Q: What does PBE give for TiMoN$_2$ in R$\bar{3}$m, rhombohedral?
A: The shear modulus μ is 143.6 GPa and the Young's modulus of elasticity is 373 GPa.

Task: estimate the optB86b-vdW result for Ac$_4$P$_2$H$_2$TeS in R3m, rhombohedral.
Answer: computed direct gap E$_g$^dir 1.28 eV

Q: What does r2SCAN give for V$_5$O$_3$ in I4/mmm, tetragonal?
A: The atomic volume is 10.8 A^3/atom.

Task: estimate the PBE result for TbOsB2 in Pnma.
Answer: bulk modulus B$_0$ 206 GPa

Task: estimate the r2SCAN+rVV10 result for RbDyS$_2$ in R$\bar{3}$m, rhombohedral.
Answer: E$_{form}$ -2.18 eV/atom

Task: estimate the HSE06 result for delafossite CuGaO2 in R-3m.
Answer: magnetic moment per atom 0.00 μB/atom

Q: What does r2SCAN give for NaPd2H2 in R-3m?
A: The decomposition energy ΔE$_d$ (compound minus competing phases) is 36 meV per atom and the electronic density of states at the Fermi level N(E$_F$) is 0.22 per eV per atom.

Q: What does r2SCAN+U give for Cr$_8$O$_{21}$ in P$\bar{1}$, triclinic?
A: The atomic volume is 14.0 A^3/atom.

Q: What does r2SCAN give for cubic RbCdCl$_3$ in Pm$\bar{3}$m, cubic?
A: The calculated density is 3.57 g/cm³, the decomposition energy ΔE$_d$ (compound minus competing phases) is 18 meV per atom and the E$_{coh}$ is 2.89 eV/atom.

Q: What does r2SCAN give for Ba$_2$NiH$_6$ in Cmce, orthorhombic?
A: The magnetic moment per atom is 0.00 μB/atom.

Q: What does r2SCAN give for Tm$_2$In in Cmmm, orthorhombic (remark: 4f moments left out)?
A: The magnetic moment per atom is 0.00 μB/atom.

Q: What does r2SCANh give for KLaAlF7 in P21?
A: The computed E$_{gap}$ is 8.79 eV.

Q: What does r2SCAN give for Pb$_3$WO$_6$ in P2$_1$/c, monoclinic?
A: The magnetic moment per atom is 0.00 μB/atom.

Q: What does r2SCAN+U+rVV10 give for VTcBr$_6$ in P4$_2$/m, tetragonal?
A: The E$_{form}$ is -0.82 eV/atom.

Q: What does HSE06 give for LuBiCl6 in P312?
A: The computed direct gap E$_g$^dir is 5.23 eV, the calculated density is 3.41 g/cm³ and the decomposition energy ΔE$_d$ (compound minus competing phases) is -2 meV per atom.

Q: What does r2SCAN give for LuIrSe$_3$ in Pnma, orthorhombic?
A: The calculated density is 9.78 g/cm³, the decomposition energy ΔE$_d$ (compound minus competing phases) is 116 meV per atom and the E$_{coh}$ is 4.93 eV/atom.